Simulation summary

| Crystal | Case | Method | Remark | Result |
|---|---|---|---|---|
| clean (100)-oriented tungsten surface | one impact of a neutral 8 eV He atom, incidence: normal, impact parameters: 1.46 Å and 1.59 Å (two first-layer W atoms), slab temperature: 0 K, depth origin: topmost host atom, positive downward | r2SCAN molecular dynamics | one trajectory, not a mean | potential energy change ΔV at 95.2 fs along the trajectory 0.47 eV |
| bare Pt(111) | one impact of a neutral 14.3 eV Xe atom, incident at 45° from the normal, on a line that passes 1.59 Å from Pt at the top and 1.69 Å from Pt at the top, slab at 0 K, depths below the host's highest atom, negative above it | r2SCAN molecular dynamics | one trajectory, not a mean | potential energy change ΔV at 83.9 fs along the trajectory 4.50 eV; potential energy change ΔV at 91.2 fs along the trajectory 4.43 eV; potential energy change ΔV at 130.7 fs along the trajectory 3.99 eV; potential energy change ΔV at 168.8 fs along the trajectory 3.24 eV; potential energy change ΔV at 224.5 fs along the trajectory 3.82 eV; potential energy change ΔV at 261.6 fs along the trajectory 3.34 eV |
| rearranged form of amorphous SiO2 with F | one impact of a neutral 15 eV Ar atom, incident along the normal, aimed at a point 0.1 Å from the middle of the widest gap between the top atoms, on a line that passes 1.84 Å from F 0.5 Å below the top and 1.56 Å from O 1.2 Å below the top, slab at 0 K, depths below the host's highest atom, negative above it | r2SCAN molecular dynamics | the total energy wasn't well conserved; one trajectory, not a mean; a learned potential made the glass | potential energy change ΔV at 53 fs along the trajectory 3.89 eV; potential energy change ΔV at 63 fs along the trajectory 5.52 eV; potential energy change ΔV at 72.7 fs along the trajectory 7.74 eV; potential energy change ΔV at 133.5 fs along the trajectory 9.35 eV; potential energy change ΔV at 234.5 fs along the trajectory 6.86 eV; potential energy change ΔV at 354.5 fs along the trajectory 4.40 eV |
| F-passivated 2×1 Si(100) surface with each dimer atom capped by a single F | one impact of a neutral 25 eV Ar atom, incident along the normal, on a line that passes 1.28 Å from F 1.5 Å above the top and 1.26 Å from Si at the top, slab at 0 K, depths below the host's highest atom, negative above it | r2SCAN molecular dynamics | one trajectory, not a mean | potential energy change ΔV at 1.2 fs along the trajectory -0.01 eV; potential energy change ΔV at 7.1 fs along the trajectory 0.10 eV; potential energy change ΔV at 13.1 fs along the trajectory 1.08 eV; potential energy change ΔV at 19.3 fs along the trajectory 4.13 eV; potential energy change ΔV at 20.6 fs along the trajectory 4.51 eV; potential energy change ΔV at 26.2 fs along the trajectory 3.28 eV |
| amorphous Si3N4 with NH2 and NH (rearranged configuration) | recoil ejection of H from the surface, T = 0 K, cell area A = 1.16 nm², E_recoil = 5.724 eV, outward and ⊥ surface, outermost H bound to 1 surface N, single trajectory | r2SCAN molecular dynamics | a learned potential made the glass | potential energy change ΔV at 1.74 fs along the trajectory 1.98 eV; potential energy change ΔV at 4.16 fs along the trajectory 4.21 eV; potential energy change ΔV at 8.98 fs along the trajectory 5.04 eV; potential energy change ΔV at 16.58 fs along the trajectory 5.11 eV; potential energy change ΔV at 24.5 fs along the trajectory 5.08 eV |
| bare Cu(111) | one impact of a neutral 75 eV Ar atom, incident along the normal, aimed at a point 0.1 Å from the highest Cu atom, on a line that passes 0.10 Å from Cu at the top and 1.36 Å from Cu 2.1 Å below the top, slab at 0 K, depths below the host's highest atom, negative above it | r2SCAN molecular dynamics | the pseudopotentials make the closest collision's repulsion too high; one trajectory, not a mean | potential energy change ΔV at 24.4 fs along the trajectory 9.21 eV; potential energy change ΔV at 35.3 fs along the trajectory 16.74 eV; potential energy change ΔV at 46.5 fs along the trajectory 21.78 eV; potential energy change ΔV at 58.3 fs along the trajectory 23.92 eV; potential energy change ΔV at 69 fs along the trajectory 28.69 eV; potential energy change ΔV at 80 fs along the trajectory 31.67 eV |
| fluorinated m-HfO2(-111) slab with F coverage of 18.3 nm⁻² | one impact of a neutral 35 eV Ar atom, incidence ⊥ surface, F 1.14 Å off the incident axis at height 1.0 Å, Hf 1.30 Å off it at depth 0.5 Å, slab T = 0 K, depth from the top host atom (+ below, − above) | r2SCAN molecular dynamics | one trajectory, not a mean | potential energy change ΔV at 1 fs along the trajectory -0.02 eV; potential energy change ΔV at 6 fs along the trajectory 0.10 eV; potential energy change ΔV at 11 fs along the trajectory 1.27 eV; potential energy change ΔV at 16.3 fs along the trajectory 5.89 eV; potential energy change ΔV at 18.5 fs along the trajectory 7.29 eV; potential energy change ΔV at 22.2 fs along the trajectory 6.88 eV |
| bare α-Al2O3(0001) | recoil ejection of Al from the surface, 1.37 nm² slab at 0 K, Al launched at 25.2 eV along the outward normal from 1.01 Å below the top atom, 6 bonds to substrate O, single run | r2SCAN molecular dynamics | - | potential energy change ΔV at 89.08 fs along the trajectory 21.06 eV |